Relaxed structures from a DFT study of interstitial Si in MgZnSe2 (P-4m2)

They can include metastable forms and reference structures, such as a clean host or a free molecule. Learned potentials proposed many of the starting structures, and made any amorphous part.

A periodic cell (Mg12Se24SiZn12, charge -1, atomic moments summing to 0.4 μB), relaxed in r2SCAN+rVV10:
49
Lattice="-4.0806 -8.1612 -5.8158 4.0806 -8.1612 5.8158 -8.1612 4.0806 5.8158" pbc="T T T"
Zn -2.136 -10.184 -2.947
Zn -6.08 -6.219 -2.779
Se -2.104 -7.995 -1.849
Se -2.218 -12.223 -1.578
Se -2.063 -4.042 -1.498
Se -5.963 -8.251 -1.41
Se -6.223 -4.262 -1.274
Mg -0.178 -12.044 -0.031
Mg -8.084 -8.221 0
Mg -0.105 -16.217 0.109
Mg -3.712 -8.37 0.12
Mg -8.297 -4.079 0.149
Mg -4.078 -4.117 0.077
Si -1.397 -9.883 1.198
Se -0.107 -14.086 1.498
Se -8.238 -6.194 1.533
Se -4.112 -6.221 1.506
Se -0.138 -6.135 1.475
Se -4.05 -2.026 1.527
Se -0.093 -2.027 1.496
Se -8.171 -1.922 1.471
Se -4.45 -10.303 1.655
Zn -10.257 -1.85 2.735
Zn -6.117 -1.972 2.83
Zn -6.17 -6.155 2.868
Zn -2.13 -6.199 2.932
Zn 1.852 -6.105 2.872
Zn -6.434 -10.246 2.977
Zn -2.054 -2.082 2.99
Zn -2.331 -10.461 3.18
Se -6.155 -4.022 4.118
Se -6.27 -8.179 4.268
Se -2.13 -4.152 4.321
Se -6.08 -0.012 4.325
Se -6.228 -12.239 4.417
Se -2.172 -8.189 4.388
Se 1.965 -8.063 4.372
Mg -8.288 -3.975 5.572
Mg -4.236 -8.028 5.824
Mg -4.229 -4.131 5.812
Mg -8.159 0.005 5.817
Mg -0.11 -8.142 5.852
Mg -0.099 -4.09 5.892
Se -7.198 -5.924 6.951
Se -4.296 -2.088 7.325
Se -3.88 -6.076 7.439
Se 0.08 -6.139 7.423
Zn -1.901 -6.094 8.83
Zn -5.854 -6.032 8.935

A periodic cell (Mg12Se24SiZn12, charge -1, atomic moments summing to 0.4 μB), relaxed in r2SCAN+rVV10:
49
Lattice="-4.0806 -8.1612 -5.8158 4.0806 -8.1612 5.8158 -8.1612 4.0806 5.8158" pbc="T T T"
Mg -4.069 -8.139 -5.727
Zn -6.056 -6.042 -2.902
Se -2.01 -8.097 -1.75
Se -2.105 -12.34 -1.663
Se -6.099 -8.127 -1.64
Se -1.945 -4.109 -1.479
Se -5.996 -4.161 -1.337
Mg -4.008 -8.206 -0.156
Mg -8.033 -8.258 0.025
Mg -0.159 -8.334 0.009
Mg -0.226 -12.083 0.077
Mg -3.945 -4.168 0.113
Mg -8.099 -4.101 0.063
Si -2.697 -10.172 1.142
Se -5.074 -10.182 1.176
Se 0.018 -14.189 1.496
Se -4.131 -6.268 1.534
Se -8.154 -6.19 1.513
Se -0.133 -6.244 1.471
Se -0.017 -2.094 1.495
Se -8.081 -2.011 1.503
Se -4.068 -2.075 1.556
Se 0.337 -10.187 1.671
Zn -10.146 -1.951 2.807
Zn -10.221 -6.165 2.868
Zn -6.154 -6.172 2.94
Zn -2.115 -6.235 2.893
Zn 1.847 -6.243 2.873
Zn -2.028 -2.074 2.917
Zn -6.094 -2.09 2.958
Zn -6.452 -10.218 3.128
Zn -1.835 -10.215 3.236
Se -2.107 -4.168 4.197
Se -6.174 -4.132 4.322
Se -6.021 -0.03 4.316
Se -6.098 -12.271 4.402
Se -6.244 -8.153 4.408
Se 2.055 -8.163 4.397
Se -1.991 -8.104 4.47
Mg -0.04 -4.045 5.711
Mg -4.122 -8.126 5.841
Mg -4.085 -4.113 5.815
Mg -8.067 -0.088 5.834
Mg 0.044 -8.12 5.958
Se -3.915 -6.112 7.396
Se 0.077 -6.001 7.365
Se -4.309 -2.115 7.365
Zn -5.862 -6.11 8.849
Zn -1.91 -6.121 8.779

A periodic cell (Mg12Se24SiZn12, charge +4), relaxed in r2SCAN+rVV10:
49
Lattice="-4.0806 -8.1612 -5.8158 4.0806 -8.1612 5.8158 -8.1612 4.0806 5.8158" pbc="T T T"
Zn -6.096 -6.176 -3.007
Zn -2.066 -10.201 -2.938
Zn -2.046 -6.128 -2.911
Se -2.068 -12.239 -1.595
Se -2.098 -8.171 -1.592
Se -6.166 -8.145 -1.576
Se -6.092 -4.132 -1.608
Se -2.038 -4.131 -1.525
Mg -4.133 -8.105 -0.099
Mg -0.159 -12.438 -0.043
Mg -8.124 -8.156 -0.009
Mg -0.217 -8.011 -0.004
Mg -8.067 -4.092 -0.008
Mg -4.094 -4.087 -0.038
Mg -0.053 -4.063 0.043
Mg 0.004 -0.055 0.019
Se -4.097 -10.168 1.437
Se 0.205 -10.23 1.353
Se 0.043 -14.341 1.514
Se -8.211 -6.119 1.485
Se -4.037 -6.124 1.479
Se -0.01 -6.096 1.54
Se -4.028 -2.096 1.529
Se -0.001 -2.05 1.527
Se -8.136 -2.085 1.552
Zn -6.12 -10.67 2.565
Zn -6.122 -6.122 2.596
Zn -6.058 -1.617 2.606
Zn -2.045 -6.089 2.883
Zn 1.978 -6.131 2.919
Zn -1.983 -2.022 2.925
Zn -2.456 -10.23 3.155
Zn 2.053 -10.221 3.154
Se -1.943 -8.173 4.22
Se -6.086 -12.257 4.319
Se 2.081 -8.141 4.285
Se -2.016 -4.078 4.253
Se -6.149 -0.004 4.34
Se -6.091 -7.956 4.412
Se -6.167 -4.286 4.412
Mg -3.879 -8.298 5.801
Mg 0.067 -8.24 5.808
Si -6.121 -6.12 5.791
Mg 0.016 -4.09 5.752
Mg -3.965 -3.863 5.752
Se -4.271 -6.089 7.156
Se 0.025 -6.142 7.254
Se -4.116 -1.981 7.388
Zn -1.522 -6.148 9.03

A periodic cell (Mg12Se24SiZn12, charge +3, atomic moments summing to 0.6 μB), relaxed in r2SCAN+rVV10 with forces of up to 0.14 eV/Å left:
49
Lattice="-4.0806 -8.1612 -5.8158 4.0806 -8.1612 5.8158 -8.1612 4.0806 5.8158" pbc="T T T"
Si -4.064 -8.163 -5.549
Zn -6.152 -6.175 -2.79
Se -2.069 -12.232 -1.477
Se -6.095 -8.192 -1.456
Se -6.112 -4.102 -1.509
Se -2.063 -4.106 -1.502
Se -2.034 -8.171 -1.433
Mg -0.038 -12.313 0.028
Mg -8.131 -8.126 0.024
Mg -4.091 -4.112 0.042
Mg -0.025 -4.016 -0.007
Mg -4.103 -12.215 0.052
Mg -4.07 -8.17 0.092
Mg 0.017 -8.169 0.055
Mg -7.997 -4.096 0.172
Se -0.086 -10.258 1.512
Se -0.068 -6.065 1.484
Se -4.071 -2.055 1.546
Se 0.064 -14.403 1.609
Se -4.092 -10.22 1.616
Se -8.135 -6.161 1.598
Se -4.094 -6.125 1.576
Se -8.119 -2.012 1.578
Se 0.07 -1.932 1.585
Zn 1.866 -10.348 2.886
Zn -2.062 -6.114 2.911
Zn 1.851 -5.981 2.895
Zn -6.08 -2.073 2.946
Zn -2.097 -2.002 2.949
Zn -2.052 -10.199 2.981
Zn -6.038 -9.999 2.98
Zn -10.082 -6.085 3.036
Zn -6.091 -6.103 2.957
Zn -10.064 -2.097 3.028
Se 1.863 -8.166 4.228
Se -2.029 -8.137 4.305
Se -6.139 -4.081 4.324
Se -1.967 -4.059 4.251
Se -6.129 -8.095 4.407
Se -6.105 -0.061 4.375
Se -6.158 -12.237 4.541
Mg -4.032 -4.07 5.657
Mg -4.04 -8.201 5.815
Mg -0.11 -8.153 5.936
Se -4.061 -6.089 7.397
Se 0.024 -6.09 7.407
Se -4.081 -2.067 7.411
Zn -1.931 -6.294 8.793
Mg -4.112 -4.081 8.872

A periodic cell (Mg12Se24SiZn12, charge +2), relaxed in r2SCAN+rVV10 with forces of up to 0.12 eV/Å left:
49
Lattice="-4.0806 -8.1612 -5.8158 4.0806 -8.1612 5.8158 -8.1612 4.0806 5.8158" pbc="T T T"
Zn -6.5 -6.114 -3.046
Si -4.117 -6.164 -1.766
Se -2.073 -8.167 -1.565
Se -6.086 -8.112 -1.56
Se -6.058 -4.133 -1.575
Se -2.029 -4.122 -1.579
Se -2.021 -12.278 -1.513
Mg -8.174 -8.157 0.033
Mg -8.14 -4.163 -0.023
Mg -4.029 -4.035 0.131
Mg -4.068 -8.245 0.17
Se -7.965 -2.061 1.402
Se -0.017 -10.192 1.521
Se 0.012 -6.135 1.542
Se 0.024 -2.089 1.532
Se -4.029 -1.978 1.535
Se -0.017 -14.317 1.587
Se -4.101 -10.298 1.57
Se -8.138 -6.132 1.551
Se -4.075 -6.126 1.581
Zn -9.82 -2.065 2.832
Zn -6.159 -10.222 2.933
Zn -2.04 -10.174 2.866
Zn -10.181 -6.203 2.884
Zn -2.004 -6.117 2.921
Zn -1.997 -2.077 2.877
Zn -6.033 -2.044 2.946
Zn -6.126 -6.143 2.957
Se -6.11 -12.256 4.31
Se -6.132 -8.196 4.306
Se -2.051 -8.178 4.252
Se 2.072 -8.163 4.296
Se -6.141 -4.082 4.284
Se -2.079 -4.067 4.271
Se -6.106 -0.001 4.291
Mg -0.008 -8.188 5.734
Mg -0.026 -4.066 5.738
Mg -8.155 -8.12 5.819
Mg -4.071 -8.128 5.771
Mg -8.152 -4.063 5.827
Mg -4.105 -4.083 5.815
Mg -8.127 -0.049 5.829
Mg -8.145 3.985 5.814
Se -0.214 -6.13 7.217
Se -4.13 -6.13 7.328
Se -4.063 -2.048 7.329
Zn -6.138 -6.072 8.688
Zn -6.091 -2.056 8.703
Zn -2.156 -6.126 8.752

A periodic cell (Mg12Se24SiZn12), relaxed in r2SCAN+rVV10 with forces of up to 0.16 eV/Å left:
49
Lattice="-4.0806 -8.1612 -5.8158 4.0806 -8.1612 5.8158 -8.1612 4.0806 5.8158" pbc="T T T"
Zn -2.129 -6.171 -2.854
Zn -6.255 -5.925 -2.931
Se -1.901 -12.369 -1.472
Se -1.985 -8.179 -1.455
Se -2.084 -4.101 -1.512
Se -6.154 -3.961 -1.524
Se -6.478 -7.697 -1.319
Mg -4.245 -8.44 -0.254
Mg -4.031 -12.148 -0.08
Mg -8.174 -4.109 0.006
Mg -4.123 -4.126 0.001
Mg 0.022 -0.164 0.107
Se -4.032 -6.278 1.34
Se -4.465 -1.955 1.32
Se 0.493 -2.327 1.448
Se 0.024 -10.289 1.527
Se 0.132 -6.269 1.514
Se -8.325 -2.06 1.519
Se -0.089 -14.423 1.609
Se -4.097 -10.223 1.569
Se -8.008 -6.052 1.635
Zn -2.018 -6.288 2.676
Zn -2.742 -1.325 2.772
Zn -2.036 -10.165 2.872
Zn -5.919 -6.184 2.877
Zn -6.326 -2.085 2.903
Zn -6.096 -10.245 2.961
Zn -9.895 -6.173 3.104
Si -0.808 -2.258 3.478
Se -2.093 -8.149 4.219
Se -1.953 -4.339 4.179
Se -6.02 -4.117 4.244
Se -6.185 -0.039 4.232
Se -6.149 -12.298 4.325
Se -6.091 -8.193 4.307
Se 2.08 -8.252 4.357
Mg -0.069 -8.04 5.694
Mg -8.188 -0.219 5.75
Mg -4.067 -8.182 5.825
Mg -8.047 -4.202 5.79
Mg -3.98 -4.073 5.757
Mg -8.072 -8.306 5.899
Mg -4.345 0.086 6.003
Se -4.085 -6.111 7.304
Se -0.059 -6.052 7.271
Se -4.021 -2.068 7.327
Zn -6.103 -6.152 8.714
Zn -2.061 -6.13 8.697
Zn -6.008 -2.149 8.759

A periodic cell (Mg12Se24SiZn12, charge -1, atomic moments summing to 0.5 μB), relaxed in r2SCAN+rVV10:
49
Lattice="-4.0806 -8.1612 -5.8158 4.0806 -8.1612 5.8158 -8.1612 4.0806 5.8158" pbc="T T T"
Zn -6 -6.085 -3.003
Zn -2.051 -10.168 -2.911
Se -2.005 -12.22 -1.591
Se -6.165 -4.055 -1.634
Se -6.279 -8.054 -1.546
Se -2.066 -8.138 -1.52
Se -2.117 -4.135 -1.514
Mg -4.094 -12.093 -0.17
Mg -4.169 -8.067 -0.089
Mg -8.222 -4.05 -0.142
Mg -4.173 -4.022 -0.06
Mg -0.032 -12.177 0.039
Mg -0.06 -8.218 0.076
Mg -0.281 -4.157 0.248
Se 0.09 -14.327 1.448
Se -4.109 -10.104 1.41
Se -8.208 -2.042 1.44
Se -4.135 -6.062 1.482
Se -8.213 -6.032 1.473
Se -4.138 -1.986 1.487
Se 0.085 -10.216 1.572
Se -0.097 -6.219 1.707
Se -0.098 -2.012 1.673
Zn -2.002 -10.186 2.719
Zn -6.2 -2.271 2.744
Zn -6.134 -9.926 2.791
Zn -6.173 -6.124 2.849
Zn -10.183 -2.053 2.894
Zn -2.159 -6.155 2.977
Zn -2.151 -1.967 2.965
Se -6.097 -11.896 4.13
Se -2.099 -8.227 4.264
Se 2.138 -8.219 4.253
Se -6.156 -8.049 4.293
Se -6.207 -4.181 4.274
Se -2.145 -4.041 4.267
Si -6.653 1.477 4.445
Se -6.408 -0.857 4.706
Mg 0.025 -8.187 5.66
Mg -4.298 0.122 5.738
Mg -4.106 -8.123 5.791
Mg -4.177 -3.97 5.796
Mg -8.047 3.974 5.75
Se 0.287 -6.036 7.024
Se -3.87 -6.042 7.173
Se -4.097 -1.919 7.299
Zn -1.618 -5.822 8.381
Zn -6.091 -2.071 8.724
Zn -4.864 -6.246 9.417

A periodic cell (Mg12Se24SiZn12, charge -1, atomic moments summing to 0.4 μB), relaxed in r2SCAN+rVV10:
49
Lattice="-4.0806 -8.1612 -5.8158 4.0806 -8.1612 5.8158 -8.1612 4.0806 5.8158" pbc="T T T"
Zn -6.12 -6.178 -2.997
Zn -2.077 -6.175 -2.885
Zn -2.372 -10.129 -2.708
Se -6.15 -8.316 -1.809
Se -6.089 -4.097 -1.667
Se -2.003 -12.218 -1.459
Se -2.031 -4.111 -1.533
Se -2.234 -8.108 -1.373
Mg -8.106 -4.166 -0.08
Mg -0.089 -8.129 0.032
Mg -4.122 -4.23 -0.021
Mg -12.14 -4.142 -0.008
Mg -4.042 -12.169 0.057
Mg -4.493 -7.955 0.124
Si -6.755 -6.296 1.191
Se -9.118 -6.184 1.162
Se -4.212 -2.151 1.424
Se 0.024 -14.309 1.47
Se 0.055 -10.176 1.528
Se -4.049 -10.089 1.511
Se -8.205 -2.19 1.536
Se -0.186 -2.114 1.481
Se 0.17 -6.099 1.56
Se -3.704 -6.072 1.668
Zn -2.209 -2.219 2.776
Zn -1.997 -10.168 2.868
Zn -6.04 -10.081 2.929
Zn -6.172 -2.119 2.873
Zn -1.752 -6.122 3.041
Zn -5.816 -5.939 3.218
Se -6.082 -12.174 4.195
Se -6.118 -0.056 4.161
Se -1.952 -8.2 4.345
Se 2.126 -8.155 4.29
Se -5.983 -8.133 4.424
Se -2.004 -4.075 4.374
Se -6.075 -3.93 4.52
Mg -4.01 -0.015 5.638
Mg 0.095 -8.211 5.828
Mg -8.082 -8.139 5.831
Mg -8.093 -0.034 5.771
Mg -3.967 -8.244 5.922
Mg -4 -4.03 5.956
Se -0.008 -6.122 7.283
Se -4.051 -6.141 7.359
Se -3.978 -1.923 7.362
Zn -6.081 -6.134 8.748
Zn -2.01 -6.106 8.724
Zn -5.982 -2 8.745

A periodic cell (Mg12Se24SiZn12, charge -2), relaxed in r2SCAN+rVV10:
49
Lattice="-4.0806 -8.1612 -5.8158 4.0806 -8.1612 5.8158 -8.1612 4.0806 5.8158" pbc="T T T"
Zn -2.013 -6.173 -2.862
Zn -6.22 -6.13 -2.845
Se -1.914 -8.257 -1.564
Se -2.063 -12.286 -1.517
Se -6.167 -8.208 -1.545
Se -2.032 -4.071 -1.536
Se -6.265 -4.033 -1.516
Mg -4.017 -8.206 -0.165
Mg -4.134 -3.951 -0.132
Mg -8.313 -3.88 -0.022
Mg -0.038 -4.026 0.066
Mg -0.068 -0.018 0.094
Mg -0.154 -12.22 0.205
Se -3.908 -6.067 1.225
Se -8.126 -6.02 1.265
Se -4.131 -1.932 1.416
Se -4.164 -10.175 1.468
Se 0.034 -6.181 1.473
Se -8.217 -1.846 1.488
Se 0.034 -2.041 1.575
Se -0.08 -14.313 1.699
Se -0.151 -10.156 1.777
Zn -5.95 -5.975 2.491
Zn -6.274 -10.454 2.688
Zn -2.011 -6.087 2.809
Zn -2.037 -2.025 2.751
Zn -6.175 -1.772 2.779
Zn 2.018 -10.167 2.956
Zn -2.219 -10.106 3.014
Zn -8.703 -6.292 3.652
Se -6.152 -3.738 4.1
Se -2.122 -4.067 4.21
Se -6.231 -12.343 4.279
Se 1.993 -8.113 4.325
Se -2.268 -8.028 4.32
Se -6.155 0.071 4.321
Se -6.382 -9.07 4.618
Si -6.46 -6.612 4.618
Mg -4.249 -4.239 5.642
Mg -0.125 -8.058 5.725
Mg -0.063 -4.037 5.724
Mg -4.411 -7.918 5.772
Mg -8.027 -4.245 5.784
Mg -4.1 -0.007 5.796
Se -4.19 -2.13 7.181
Se -0.043 -6.062 7.308
Se -4.072 -6.032 7.448
Zn -2.035 -6.143 8.743
Zn -6.118 -2.037 8.707

A periodic cell (Mg12Se24SiZn12), relaxed in r2SCAN+rVV10 with forces of up to 0.12 eV/Å left:
49
Lattice="-4.0806 -8.1612 -5.8158 4.0806 -8.1612 5.8158 -8.1612 4.0806 5.8158" pbc="T T T"
Zn -2.78 -5.381 -2.955
Zn -6.448 -6.112 -2.882
Se -2.078 -12.316 -1.651
Se -1.811 -8.439 -1.579
Se -6.048 -8.169 -1.583
Se -6.258 -4.108 -1.516
Se -2.242 -3.785 -1.328
Mg -3.961 -8.176 -0.126
Mg -8.328 -4.228 0.006
Mg -0.069 -4.101 -0.011
Mg -4.314 -4.04 0.128
Mg -12.014 -3.919 0.161
Se -0.584 -14.016 1.333
Se -4.053 -10.209 1.428
Se -0.025 -10.18 1.541
Se -8.015 -6.284 1.493
Se -4.002 -6.183 1.47
Se 0.022 -6.148 1.49
Se -7.709 -2.217 1.477
Se 0.038 -2.033 1.466
Se -3.984 -2.01 1.6
Si -9.856 -3.145 2.127
Zn -10.129 -6.315 2.724
Zn -6.098 -10.259 2.806
Zn -2.087 -10.245 2.9
Zn -5.998 -6.252 2.899
Zn -1.99 -6.176 2.898
Zn -1.924 -2.086 2.903
Zn 1.964 -10.037 2.961
Zn -5.886 -2.082 3.086
Se -6.164 -12.295 4.153
Se -6.084 -8.282 4.297
Se -2.024 -8.212 4.284
Se -5.988 -4.205 4.295
Se -1.979 -4.133 4.265
Se 2.153 -8.1 4.373
Se -6.139 -0.028 4.362
Mg -8.226 -7.998 5.652
Mg -4.048 -8.3 5.84
Mg 0.045 -8.201 5.789
Mg -3.974 -4.226 5.833
Mg -8.002 -4.099 5.823
Mg 0.054 -4.15 5.799
Mg -4.001 -0.109 5.758
Se -4.221 -6.26 7.347
Se -0.23 -6.181 7.305
Se -4.062 -2.137 7.27
Zn -2.209 -6.218 8.707
Zn -6.082 -2.124 8.684

A periodic cell (Mg12Se24SiZn12), relaxed in r2SCAN+rVV10:
49
Lattice="-4.0806 -8.1612 -5.8158 4.0806 -8.1612 5.8158 -8.1612 4.0806 5.8158" pbc="T T T"
Zn -6.256 -5.99 -2.892
Zn -2.139 -5.821 -2.869
Se -6.18 -8.148 -1.67
Se -2.288 -7.831 -1.474
Se -2.13 -3.877 -1.452
Se -1.931 -12.534 -1.442
Se -6.324 -4.014 -1.446
Mg -4.057 -12.164 -0.057
Mg -0.129 -8.123 -0.069
Mg -4.227 -4.034 -0.005
Mg -0.05 -3.991 0.018
Mg -4.332 -8.038 0.058
Mg -8.444 -4.181 0.217
Se -7.562 -6.369 1.299
Se -4.063 -10.133 1.468
Se -0.06 -10.131 1.494
Se 0.061 -6.083 1.465
Se -4.253 -2.003 1.53
Se -0.312 -1.911 1.47
Se -0.098 -14.143 1.607
Se -3.902 -6.032 1.553
Se -8.25 -2.023 1.606
Si -10.5 -4.89 2.204
Zn -6.089 -10.203 2.846
Zn -2.067 -10.195 2.935
Zn 1.992 -10.116 2.875
Zn -9.436 -6.769 2.873
Zn -1.893 -6.102 2.922
Zn -2.259 -2.063 2.907
Zn -5.845 -6.138 2.996
Zn -6.229 -2.006 2.959
Se -6.157 -12.226 4.2
Se -6.052 -8.2 4.303
Se 2.071 -8.16 4.304
Se -1.997 -8.138 4.283
Se -6.188 -4.088 4.298
Se -2.043 -4.064 4.288
Se -6.194 0.064 4.301
Mg -4.079 -0.15 5.666
Mg -8.094 -12.077 5.844
Mg -4.017 -8.223 5.823
Mg 0.029 -8.13 5.819
Mg -4.106 -4.144 5.783
Mg -8.066 -8.125 5.862
Se -4.144 -6.161 7.305
Se -0.069 -6.053 7.284
Se -4.051 -2.1 7.279
Zn -6.076 -2.189 8.641
Zn -2.103 -6.093 8.66

A periodic cell (Mg12Se24SiZn12, charge -1, atomic moments summing to 0.4 μB), relaxed in r2SCAN+rVV10:
49
Lattice="-4.0806 -8.1612 -5.8158 4.0806 -8.1612 5.8158 -8.1612 4.0806 5.8158" pbc="T T T"
Zn -2.099 -6.179 -2.892
Zn -6.153 -6.089 -2.879
Se -2.12 -4.114 -1.574
Se -6.197 -8.096 -1.432
Se -1.965 -8.116 -1.397
Se -6.244 -4.084 -1.449
Se -1.898 -12.34 -1.328
Mg -4.07 -8.069 -0.009
Mg -8.305 -7.964 0.05
Mg -4.136 -4.048 0.013
Mg -0.064 -3.937 -0.034
Mg -4.012 -12.218 0.061
Mg 0.036 -8.073 0.132
Mg -8.475 -4.213 0.055
Si -10.888 -5.853 1.18
Se -1.021 -1.873 1.153
Se -3.962 -10.111 1.471
Se 0.064 -5.945 1.538
Se -8.289 -2.095 1.489
Se -0.035 -14.333 1.553
Se 0.01 -10.182 1.563
Se -3.909 -6.064 1.568
Se -4.332 -2.047 1.583
Se -7.828 -6.079 1.672
Zn -6.043 -10.02 2.731
Zn -6.332 -2.054 2.928
Zn -2.014 -10.224 2.98
Zn -1.909 -6.087 2.967
Zn -5.856 -6.045 3.021
Zn -2.371 -2.01 3.122
Zn -9.946 -6.223 3.209
Se -6.09 -12.073 3.973
Se 2.086 -8.084 4.145
Se -6.195 0.032 4.22
Se -1.911 -8.151 4.32
Se -6.009 -8.135 4.314
Se -2.001 -4.06 4.388
Se -6.1 -4.019 4.397
Mg -8.045 -12.141 5.618
Mg -3.97 -8.21 5.816
Mg 0.176 -8.223 5.84
Mg -7.994 -8.178 5.927
Mg -4.054 -4.023 5.891
Se -4.098 -6.14 7.297
Se 0.015 -6.149 7.318
Se -4.062 -1.9 7.277
Zn -6.105 -6.13 8.733
Zn -2.056 -6.087 8.659
Zn -6.057 -1.938 8.689

A periodic cell (Mg12Se24SiZn12, charge -1, atomic moments summing to 0.4 μB), relaxed in r2SCAN+rVV10:
49
Lattice="-4.0806 -8.1612 -5.8158 4.0806 -8.1612 5.8158 -8.1612 4.0806 5.8158" pbc="T T T"
Zn -6.062 -6.149 -2.955
Se -2.014 -3.803 -1.701
Se -2.109 -12.404 -1.566
Se -6.133 -8.19 -1.569
Se -6.053 -4.136 -1.552
Si -2.394 -6.786 -1.206
Se -2.266 -9.159 -1.144
Mg -3.923 -4.468 -0.124
Mg -8.13 -4.102 -0.094
Mg -4.094 -12.164 0.022
Mg -0.132 -12.163 0.009
Mg -0.218 -8.071 -0.029
Mg -4.241 -8.081 0.193
Se -8.003 -1.971 1.272
Se 0.011 -14.242 1.423
Se -4.035 -2.208 1.398
Se -0.06 -2.1 1.399
Se -0.013 -10.117 1.52
Se -8.201 -6.12 1.47
Se -0.043 -6.059 1.53
Se -4.176 -10.208 1.68
Se -4.265 -6.103 1.825
Zn -9.986 -1.845 2.601
Zn -10.279 -6.401 2.689
Zn -6.048 -2.055 2.78
Zn -2.059 -2.064 2.844
Zn -2.029 -10.212 2.927
Zn -2.066 -6.086 2.926
Zn -6.222 -10.212 2.975
Zn -6.314 -6.062 3.073
Se -6.124 -0.017 4.181
Se -6.144 -12.291 4.278
Se -6.248 -8.156 4.345
Se -2 -8.14 4.271
Se 2.042 -8.111 4.289
Se -6.291 -3.967 4.326
Se -2.051 -4.038 4.304
Mg -4.096 -8.045 5.684
Mg -4.151 -4.004 5.729
Mg -8.219 -0.056 5.652
Mg -4.106 0.007 5.736
Mg 0.012 -8.226 5.828
Se -4.066 -6.036 7.24
Se 0.025 -6.129 7.298
Se -4.114 -2.008 7.304
Zn -2.029 -6.119 8.638
Zn -6.11 -5.915 8.612
Zn -6.157 -2.101 8.669
Mg -4.084 -4.071 11.616

A periodic cell (Mg24Se48SiZn24, charge +2), relaxed in r2SCAN+rVV10:
97
Lattice="0 8.1612 11.6317 8.1612 -12.2419 0 8.1612 12.2419 0" pbc="T T T"
Mg 8.158 -4.104 0.004
Mg 12.242 -4.081 0
Mg 12.181 0.01 0.003
Mg 12.244 4.084 -0.001
Se 8.162 -6.16 1.525
Se 8.178 -2.042 1.504
Se 12.253 -2.031 1.513
Se 12.255 2.043 1.52
Se 8.181 2.061 1.507
Se 4.078 6.126 1.529
Se 12.238 6.117 1.53
Se 8.165 6.161 1.523
Se 8.212 -10.266 1.588
Se 4.11 -2.058 1.551
Se 4.108 2.075 1.558
Se 8.204 10.296 1.581
Si 1.822 0.031 1.775
Zn 6.119 -6.123 2.896
Zn 10.2 -6.008 2.883
Zn 6.205 -2.051 2.935
Zn 10.208 -2.011 2.899
Zn 10.207 2.027 2.905
Zn 6.209 2.07 2.939
Zn 10.2 6.018 2.885
Zn 6.12 6.129 2.892
Zn 14.214 2.035 2.967
Zn 2.174 2.442 3.006
Zn 10.322 9.826 2.976
Zn 6.046 10.222 2.966
Se 2.006 0.02 4.214
Se 6.121 -4.09 4.284
Se 10.198 -4.027 4.293
Se 6.146 0.009 4.267
Se 10.203 0.007 4.286
Se 14.256 0.008 4.314
Se 10.191 4.037 4.298
Se 6.128 4.103 4.292
Se 14.284 4.081 4.285
Se 6.124 8.17 4.277
Se 2.041 4.283 4.429
Se 10.191 7.984 4.407
Mg 8.156 -4.074 5.813
Mg 4.152 0.03 5.804
Mg 8.176 0.013 5.822
Mg 12.206 0.016 5.849
Mg 8.159 4.08 5.833
Mg 12.234 4.064 5.81
Mg 4.08 8.175 5.808
Mg 4.144 4.118 5.883
Mg 16.263 4.102 5.873
Mg 8.1 8.147 5.874
Mg 12.288 8.134 5.864
Mg 8.09 12.256 5.856
Se 8.147 -2.032 7.329
Se 4.079 2.04 7.339
Se 12.22 6.084 7.348
Se 4.08 10.207 7.341
Se 8.161 10.215 7.34
Se 12.199 10.234 7.293
Se 8.138 -6.095 7.36
Se 8.158 2.04 7.354
Se 12.251 2.052 7.364
Se 8.146 6.105 7.37
Se 4.096 6.161 7.368
Se 8.167 14.289 7.353
Zn 6.088 -1.992 8.658
Zn 10.194 -2.014 8.687
Zn 6.129 2.032 8.736
Zn 10.2 2.058 8.726
Zn 2.037 6.116 8.69
Zn 10.188 6.114 8.743
Zn 14.248 6.087 8.706
Zn 6.114 10.22 8.718
Zn 10.194 10.213 8.736
Zn 6.121 14.287 8.745
Zn 10.206 14.274 8.734
Zn 6.124 6.123 8.757
Se 14.134 8.183 10.012
Se 6.126 -0.016 10.117
Se 10.213 -0.002 10.093
Se 2.053 4.095 10.091
Se 6.119 4.072 10.116
Se 10.201 4.078 10.122
Se 14.3 4.093 10.133
Se 2.007 8.173 10.07
Se 6.109 8.182 10.114
Se 10.171 8.171 10.092
Se 6.13 12.245 10.112
Se 10.209 12.248 10.111
Mg 16.167 8.176 11.395
Mg 8.187 -0.002 11.592
Mg 4.08 4.049 11.614
Mg 4.066 8.17 11.591
Mg 8.149 8.173 11.628
Mg 4.084 12.28 11.604
Mg 8.169 12.274 11.629
Mg 8.197 16.341 11.61
